Simulation summary

Compound	Space group	Method	Remark	Result
monoclinic ordered K<sub>3</sub>AuI<sub>0.5</sub>Br<sub>1.5</sub>	C2, monoclinic	HSE06	doubtful	hole mass (harmonic mean over directions) 2.679 m_e
Cs2ThAu2Se4	C2/m	r²SCAN	doubtful	hole mass (harmonic mean over directions) 0.622 m_e
trigonal ScLaRb<sub>2</sub>S<sub>4</sub>	P-3m1, trigonal	WC	doubtful	hole mass (harmonic mean over directions) 2.044 m_e
InScGaB2N5	Cm	r²SCAN	doubtful	hole mass (harmonic mean over directions) 0.677 m_e
YAgOSe	P4/nmm	rMS-RPBEl	-	hole mass (harmonic mean over directions) 0.490 m_e
monoclinic magnesium molybdate	C2/c, monoclinic	AM05	-	hole mass (harmonic mean over directions) 2.839 m_e
orthorhombic Pb<sub>4</sub>SrS<sub>5</sub>	Immm, orthorhombic	HSE06	-	hole mass (harmonic mean over directions) 0.223 m_e; shear modulus (Hill average) 31.16 GPa; Young's modulus (Hill average) 78.89 GPa; highest zone-centre vibration of the computed cell 239.4 cm⁻¹; Poisson's ratio (Hill average) 0.266; longitudinal speed of sound in a polycrystal 3.827 km/s
rhombohedral AlScLa<sub>2</sub>O<sub>6</sub>	R-3, rhombohedral	r²SCAN+rVV10	doubtful	hole mass (harmonic mean over directions) 1.059 m_e
Zr3S2Se4	P3m1	rVV10	-	hole mass (harmonic mean over directions) 0.271 m_e; shear modulus (Hill average) 22.79 GPa; Young's modulus (Hill average) 56.61 GPa; elastic constant C11 113.5 GPa; elastic constant C12 25.35 GPa
CaGeF6	Fm-3m	HSE06	doubtful	hole mass (harmonic mean over directions) 4.607 m_e
cubic ordered Li<sub>3</sub>Sb<sub>0.25</sub>As<sub>0.75</sub>	Pm-3m, cubic	PBEsol+D3	-	hole mass (harmonic mean over directions) 0.318 m_e; energy of mixing from Li3Sb and Li3As in the Fm-3m structure 8.772 meV/atom
MgZnGeO4	Imma	HSE06	doubtful	hole mass (harmonic mean over directions) 1.349 m_e
trigonal HfSrP<sub>2</sub>O<sub>8</sub>	P-3m1, trigonal	r²SCAN	-	hole mass (harmonic mean over directions) 2.125 m_e
BeZnSi2P4	I-4	r²SCAN	-	hole mass (harmonic mean over directions) 0.318 m_e; shear modulus (Hill average) 67.37 GPa; Young's modulus (Hill average) 164.0 GPa; elastic constant C11 160.5 GPa; elastic constant C12 61.44 GPa; elastic constant C13 65.39 GPa
monoclinic ordered PbZn<sub>1.5</sub>Cd<sub>0.5</sub>O<sub>3</sub>	C2, monoclinic	PBEsol+D3(BJ)	-	hole mass (harmonic mean over directions) 0.884 m_e
TiSn2S4Se2	P-3m1	r²SCAN+rVV10	-	hole mass (harmonic mean over directions) 0.464 m_e; shear modulus (Hill average) 22.89 GPa; Young's modulus (Hill average) 56.69 GPa; elastic constant C11 133.0 GPa; elastic constant C12 33.05 GPa